DFT results

Within HSE06+SOC, the Zn0.3125Cd0.6875Se/Cd0.4375Mg0.5625S0.5Se0.5 interface, pseudomorphic on InP(001) is found to have a conduction band offset ΔEc (positive if lower in Zn0.3125Cd0.6875Se) of 0.503 eV, a valence band offset ΔEv (positive if lower in Cd0.4375Mg0.5625S0.5Se0.5) of 0.694 eV, a calculated Eg(Zn0.3125Cd0.6875Se) of 1.56 eV and a calculated Eg(Cd0.4375Mg0.5625S0.5Se0.5) of 2.75 eV.
Within HSE06+SOC, the In0.25Ga0.75As/In0.375Ga0.625As interface, pseudomorphic on InP(001) is found to have a conduction band offset ΔEc (positive if lower in In0.25Ga0.75As) of -0.0519 eV, a valence band offset ΔEv (positive if lower in In0.375Ga0.625As) of 0.0450 eV, a calculated Eg(In0.25Ga0.75As) of 0.609 eV and a calculated Eg(In0.375Ga0.625As) of 0.602 eV.
Within a dielectric-dependent hybrid+SOC, β-Al0.25In0.25Ga1.5O3/β-Al0.5Ga1.5O3 on β-Al0.5Ga1.5O3(001) is found to have a conduction band offset ΔEc (positive if lower in β-Al0.25In0.25Ga1.5O3) of 0.396 eV, a calculated Eg(β-Al0.25In0.25Ga1.5O3) of 5.11 eV and a calculated Eg(β-Al0.5Ga1.5O3) of 5.55 eV.
the Si0.875Sn0.125/Si0.5625Ge0.4375 interface, pseudomorphic on Si(110) was studied in HSE06+SOC, where its conduction band offset ΔEc (positive if lower in Si0.875Sn0.125) equals 0.322 eV, its valence band offset ΔEv (positive if lower in Si0.5625Ge0.4375) equals 0.0603 eV, its calculated Eg(Si0.875Sn0.125) equals 0.370 eV and its calculated Eg(Si0.5625Ge0.4375) equals 0.752 eV.
the Al0.625Ga0.375As/Al0.1875Ga0.8125As interface, pseudomorphic on GaAs(001) was studied in HSE06+SOC, where its conduction band offset ΔEc (positive if lower in Al0.625Ga0.375As) equals -0.166 eV, its valence band offset ΔEv (positive if lower in Al0.1875Ga0.8125As) equals -0.255 eV, its calculated Eg(Al0.625Ga0.375As) equals 1.95 eV and its calculated Eg(Al0.1875Ga0.8125As) equals 1.53 eV.
the In0.125Ga0.875As/Al0.9375Ga0.0625As0.75Sb0.25 interface, pseudomorphic on GaAs(001) was studied in HSE06+SOC, where its conduction band offset ΔEc (positive if lower in In0.125Ga0.875As) equals 0.206 eV, its valence band offset ΔEv (positive if lower in Al0.9375Ga0.0625As0.75Sb0.25) equals 0.113 eV, its calculated Eg(In0.125Ga0.875As) equals 1.09 eV and its calculated Eg(Al0.9375Ga0.0625As0.75Sb0.25) equals 1.41 eV.
GaSb/In0.5625Al0.4375Sb on InAs0.5Sb0.5(001) was studied in HSE06+SOC, where its conduction band offset ΔEc (positive if lower in GaSb) equals 0.473 eV, its valence band offset ΔEv (positive if lower in In0.5625Al0.4375Sb) equals 0.291 eV, its calculated Eg(GaSb) equals 0.142 eV and its calculated Eg(In0.5625Al0.4375Sb) equals 0.906 eV.
Within HSE06+SOC, the InAs/AlAs0.1875Sb0.8125 interface, pseudomorphic on InAs(110) is found to have a conduction band offset ΔEc (positive if lower in InAs) of 1.32 eV, a valence band offset ΔEv (positive if lower in AlAs0.1875Sb0.8125) of -0.123 eV, a calculated Eg(InAs) of 0.300 eV and a calculated Eg(AlAs0.1875Sb0.8125) of 1.50 eV.
Within HSE06+SOC, the In0.5625Al0.1875Ga0.25As0.625P0.375/In0.625Ga0.375As interface, pseudomorphic on InP(110) is found to have a conduction band offset ΔEc (positive if lower in In0.5625Al0.1875Ga0.25As0.625P0.375) of -0.302 eV, a valence band offset ΔEv (positive if lower in In0.625Ga0.375As) of -0.267 eV, a calculated Eg(In0.5625Al0.1875Ga0.25As0.625P0.375) of 1.12 eV and a calculated Eg(In0.625Ga0.375As) of 0.553 eV.
Within a dielectric-dependent hybrid+SOC, the Ba0.5Pb0.5TiO3/SrSn0.25Ti0.75O3 interface, pseudomorphic on GdScO3(001) (remark: this method failed a lab check: barrier for electrons) is found to have a conduction band offset ΔEc (positive if lower in Ba0.5Pb0.5TiO3) of 0.256 eV.
Within a dielectric-dependent hybrid+SOC, the PbZr0.75Ti0.25O3/Sr0.5Pb0.5Hf0.75Ti0.25O3 interface, pseudomorphic on PbZr0.75Ti0.25O3(001) (remark: this method failed a lab check: barrier for electrons) is found to have a conduction band offset ΔEc (positive if lower in PbZr0.75Ti0.25O3) of 0.263 eV.
Within HSE06+SOC, the In0.3125Al0.125Ga0.5625As/InP interface, pseudomorphic on InP(001) is found to have a conduction band offset ΔEc (positive if lower in In0.3125Al0.125Ga0.5625As) of 0.123 eV, a valence band offset ΔEv (positive if lower in InP) of 0.447 eV, a calculated Eg(In0.3125Al0.125Ga0.5625As) of 0.814 eV and a calculated Eg(InP) of 1.38 eV.
Within HSE06+SOC, the Si0.59375Ge0.40625/Ge0.9375Sn0.0625 interface, pseudomorphic on Ge(001) is found to have a conduction band offset ΔEc (positive if lower in Si0.59375Ge0.40625) of 0.391 eV, a valence band offset ΔEv (positive if lower in Ge0.9375Sn0.0625) of -0.459 eV, a calculated Eg(Si0.59375Ge0.40625) of 0.614 eV and a calculated Eg(Ge0.9375Sn0.0625) of 0.546 eV.
Within HSE06+SOC, the In0.375Ga0.625As/InAs0.5625P0.4375 interface, pseudomorphic on InP(001) is found to have a conduction band offset ΔEc (positive if lower in In0.375Ga0.625As) of 0.0352 eV, a valence band offset ΔEv (positive if lower in InAs0.5625P0.4375) of 0.130 eV, a calculated Eg(In0.375Ga0.625As) of 0.602 eV and a calculated Eg(InAs0.5625P0.4375) of 0.767 eV.
Within a dielectric-dependent hybrid+SOC, Ba0.5Sr0.5Hf0.5Sn0.5O3/PbZr0.5Hf0.5O3 on LaInO3(001) (remark: this method failed a lab check: barrier for electrons) is found to have a conduction band offset ΔEc (positive if lower in Ba0.5Sr0.5Hf0.5Sn0.5O3) of -1.81 eV.
Within HSE06+SOC, the GaAs/In0.1875Al0.8125As interface, pseudomorphic on GaAs(001) is found to have a conduction band offset ΔEc (positive if lower in GaAs) of 0.140 eV, a valence band offset ΔEv (positive if lower in In0.1875Al0.8125As) of 0.404 eV, a calculated Eg(GaAs) of 1.30 eV and a calculated Eg(In0.1875Al0.8125As) of 1.85 eV.
the GaAs/AlAs interface, pseudomorphic on GaAs0.4375P0.5625(001) was studied in HSE06+SOC, where its conduction band offset ΔEc (positive if lower in GaAs) equals -0.252 eV, its valence band offset ΔEv (positive if lower in AlAs) equals 0.614 eV, its calculated Eg(GaAs) equals 1.42 eV and its calculated Eg(AlAs) equals 1.78 eV. In experiments on the interface of AlAs with GaAs, the valence band offset is 0.4 eV (in size, film, (110) face, GaAs grown on AlAs, MBE at 580 C). In experiments on the interface of GaAs with AlAs, the conduction band offset is 0.29 eV (AlAs's edge is the higher, 300 K).
Within HSE06+SOC, In0.75Ga0.25As/In0.625Ga0.375As0.8125P0.1875 on In0.5Al0.5As(001) is found to have a conduction band offset ΔEc (positive if lower in In0.75Ga0.25As) of 0.143 eV, a valence band offset ΔEv (positive if lower in In0.625Ga0.375As0.8125P0.1875) of 0.137 eV, a calculated Eg(In0.75Ga0.25As) of 0.450 eV and a calculated Eg(In0.625Ga0.375As0.8125P0.1875) of 0.730 eV.
the In0.5Al0.4375Ga0.0625As/In0.5Al0.4375Ga0.0625As0.875Sb0.125 interface, pseudomorphic on In0.875Al0.125As(001) was studied in HSE06+SOC, where its conduction band offset ΔEc (positive if lower in In0.5Al0.4375Ga0.0625As) equals 0.0112 eV, its valence band offset ΔEv (positive if lower in In0.5Al0.4375Ga0.0625As0.875Sb0.125) equals -0.111 eV, its calculated Eg(In0.5Al0.4375Ga0.0625As) equals 1.01 eV and its calculated Eg(In0.5Al0.4375Ga0.0625As0.875Sb0.125) equals 0.914 eV.
Within HSE06+SOC, the GaAs/In0.125Al0.125Ga0.75As0.875Sb0.125 interface, pseudomorphic on GaAs(001) is found to have a conduction band offset ΔEc (positive if lower in GaAs) of -0.0302 eV, a valence band offset ΔEv (positive if lower in In0.125Al0.125Ga0.75As0.875Sb0.125) of -0.200 eV, a calculated Eg(GaAs) of 1.30 eV and a calculated Eg(In0.125Al0.125Ga0.75As0.875Sb0.125) of 1.07 eV.
the GaAs0.9375P0.0625/Al0.6875Ga0.3125As0.875P0.125 interface, pseudomorphic on GaAs(001) was studied in HSE06+SOC, where its conduction band offset ΔEc (positive if lower in GaAs0.9375P0.0625) equals 0.168 eV, its valence band offset ΔEv (positive if lower in Al0.6875Ga0.3125As0.875P0.125) equals 0.426 eV, its calculated Eg(GaAs0.9375P0.0625) equals 1.35 eV and its calculated Eg(Al0.6875Ga0.3125As0.875P0.125) equals 1.95 eV.
Within HSE06+SOC, Hg0.4375Cd0.125Mg0.4375S/Si0.09375Ge0.90625 on Ge(110) (remark: this method failed a lab check: barrier for electrons) is found to have a conduction band offset ΔEc (positive if lower in Hg0.4375Cd0.125Mg0.4375S) of 0.350 eV.
Within HSE06+SOC, the Si0.15625Ge0.84375/Si0.8125Ge0.0625Sn0.125 interface, pseudomorphic on Si(110) is found to have a conduction band offset ΔEc (positive if lower in Si0.15625Ge0.84375) of -0.350 eV, a valence band offset ΔEv (positive if lower in Si0.8125Ge0.0625Sn0.125) of 0.295 eV, a calculated Eg(Si0.15625Ge0.84375) of 0.362 eV and a calculated Eg(Si0.8125Ge0.0625Sn0.125) of 0.308 eV.
InP/AlSb on InAs0.375P0.625(001) was studied in HSE06+SOC, where its conduction band offset ΔEc (positive if lower in InP) equals 0.720 eV, its valence band offset ΔEv (positive if lower in AlSb) equals -0.761 eV, its calculated Eg(InP) equals 1.25 eV and its calculated Eg(AlSb) equals 1.21 eV.